Calculated properties

Crystal, Symmetry, Method, Spectral width of the hyperbolic regime [eV], ⟨ε2^inter⟩ (800–2500 nm)
ScFe2B2C, No. 139, r²SCAN, 0.00, 34